First-principles data

[DFT (PBE)] cobalt monoboride (Pnma): bulk modulus = 305 GPa
[r2SCAN meta-GGA] CsLuBr3 (P6_3/mmc): volume = 34.7 Å³ per atom
[r2SCAN+U] BaMnO2 (I-42d): largest atomic moment = 3.98 μB, magnetisation = 0.00 T, lead of parallel spins over the best other order = -60.2 meV per magnetic atom
[PBEsol+U+V (U and V by linear response)] LaCu2O4 (C2/c), element: Cu: largest moment of an atom by PBEsol+U+V = 0.68 μB